compound & symmetry & system & method & result \\
\hline
K$_3$TeSeSBr & Pm & - & DFT (r2SCAN) & density 3.00 g/cm³; energy above competing phases 53 meV/atom; cohesive energy 2.87 eV/atom \\
SiAs$_2$Se$_4$ & P2/m & non-spin-polarized & rev-vdW-DF2 & density 4.46 g/cm³; states at Fermi level 0.349 per eV per atom \\
TaGeAs & P4/nmm & - & DFT (PBEsol) & density 10.95 g/cm³; energy above competing phases -1 meV/atom; states at Fermi level 0.28 per eV per atom \\
CdIn & I4$_1$/a & - & DFT (r2SCAN) & density 7.38 g/cm³; cohesive energy 1.69 eV/atom; states at Fermi level 0.40 per eV per atom \\